Computed values

DFT (r2SCAN) run on trigonal Ni2Al3 in P-3m1, No. 164, vacancy-mediated Sn diffusion, starting from Sn on Ni's site and a vacancy of Ni, whose lowest pair has Sn moved to Al's site (remark: not checked against measurements; the host rearranges differently round the pair and the lone vacancy) finished: vacancy–solute binding energy, positive for attraction = 1.22 eV
DFT (r2SCAN) run on tetragonal IrO2 in P42/mnm, No. 136, vacancy-mediated Pd diffusion, on Ir's site, paired with a vacancy of Ir (remark: not checked against measurements; a structure wasn't relaxed in its final electronic state) finished: vacancy–solute binding energy, positive for attraction = 0.06 eV
RPBE on r²SCAN geometries run on cubic RhAl in Pm-3m, No. 221, vacancy-mediated Zr diffusion, on Al's site, paired with a vacancy of Al (remark: not checked against measurements) finished: vacancy–solute binding energy, positive for attraction = 0.12 eV
PBEsol on r²SCAN geometries run on cubic HfC in Fm-3m, No. 225, vacancy-mediated Sb diffusion, on C's site, paired with a vacancy of C (remark: not checked against measurements) finished: vacancy–solute binding energy, positive for attraction = 0.19 eV
DFT (r2SCAN) run on hexagonal Ti2AlN in P63/mmc, No. 194, vacancy-mediated Pt diffusion, on Al's site, paired with a vacancy of Al (remark: not checked against measurements) finished: vacancy–solute binding energy, positive for attraction = 0.09 eV
DFT (r2SCAN) run on hexagonal WC in P-6m2, No. 187, vacancy-mediated Bi diffusion, on C's site, paired with a vacancy of C (remark: not checked against measurements) finished: vacancy–solute binding energy, positive for attraction = 0.36 eV